Simulation summary

crystal & space group & system & functional & remark & result \\
\hline
Zn2SnGeN4 & I-4 & at 300 K & DFT (r2SCAN) & - & frequency below which heat is carried (50%) 70 cm-1; frequency below which heat is carried (90%) 132 cm-1 \\
Ba12FeS20Si3 & No. 6 & calculated at 600 K & r2SCAN+rVV10 & - & lattice thermal conductivity within one 100 nm grain (a) 0.53 W/(m K); lattice thermal conductivity within one 100 nm grain (b) 0.60 W/(m K); lattice thermal conductivity within one 100 nm grain (c) 0.50 W/(m K) \\
Hg4SeS3 & Pmn21 & - & r2SCAN with spin–orbit coupling & The undoped crystal's own electrons and holes change the coefficient by 10 μV/K or more up to 10¹⁹ per cm³ at 300 K, up to 10²⁰ at 600 K and up to 10²⁰ at 900 K, and the second set's often at heavier doping and lower temperature too. Those values, of which some even have their sign reversed, hang on the overlap, and on giving electrons and holes the same relaxation time. r2SCAN can close a real gap & undoped Seebeck coefficient (c, 300 K) -69 μV/K; undoped Seebeck coefficient (c, 600 K) -68 μV/K; undoped Seebeck coefficient (c, 900 K) -66 μV/K \\
Ba2C6CaN6O6 & No. 148 & - & DFT (r2SCAN) & - & strongest infrared line 1422 cm-1; strongest infrared line's intensity 6940 km/mol; total infrared intensity 16704 km/mol; highest polar longitudinal frequency 1579 cm-1 \\
AgCuIn2S4 & No. 121 & - & DFT (r2SCAN) & without LO-TO splitting & highest zone-center phonon frequency 325 cm-1 \\
B6Ba2CaO12 & No. 148 & valence-band holes & r2SCAN with spin–orbit coupling & - & Seebeck coefficient at 600 K (doping 1e+18 per cm³) 768 μV/K; Seebeck coefficient at 600 K (doping 1e+19 per cm³) 569 μV/K; Seebeck coefficient at 600 K (doping 1e+20 per cm³) 370 μV/K; Seebeck coefficient at 600 K (doping 1e+21 per cm³) 167 μV/K \\
Cu2Sc2Ge4O13 & P21/m & - & r2SCAN and HSE06 & - & electronic permittivity 3.34; ionic permittivity 5.00; refractive index 1.83; birefringence 0.100; reflectance below the gap 0.085; electronic polarisability 27.5 Å³ per formula unit \\
AsKSn & No. 186 & - & r2SCAN+rVV10 and r2SCAN & - & elastic constant (C11) 64.0 GPa; elastic constant (C12) 20.4 GPa; elastic constant (C13) 17.2 GPa; elastic constant (C33) 44.5 GPa; elastic constant (C44) 19.1 GPa \\
Cs2NaHoCl6 & Fm-3m & electrons & hybrid DFT (HSE06) & - & highest power factor over relaxation time (300 K) 16 ×10¹⁰ W/(m K² s); highest power factor over relaxation time (600 K) 37 ×10¹⁰ W/(m K² s); highest power factor over relaxation time (900 K) 47 ×10¹⁰ W/(m K² s) \\
barium orthothiosilicate & No. 11 & - & r2SCAN+rVV10 & - & calculated least direct gap 3.53 eV \\
BeCdSn2As4 & I-4 & electrons & r2SCAN with spin–orbit coupling & The undoped crystal's own electrons and holes change the coefficient by 10 μV/K or more up to 10¹⁸ per cm³ at 900 K, and the second set's often at heavier doping and lower temperature too. Those values hang on the gap, and on giving electrons and holes the same relaxation time. r2SCAN usually makes a gap too narrow. HSE06 gives these bands a gap of 0.77 eV & highest power factor over relaxation time (300 K) 3.9 ×10¹⁰ W/(m K² s); highest power factor over relaxation time (600 K) 16 ×10¹⁰ W/(m K² s); highest power factor over relaxation time (900 K) 38 ×10¹⁰ W/(m K² s) \\
AsBrHg3O4 & No. 198 & - & DFT (r2SCAN) & - & mean phonon frequency (Hg) 75 cm-1; mean phonon frequency (As) 309 cm-1; mean phonon frequency (O) 423 cm-1; mean phonon frequency (Br) 96 cm-1 \\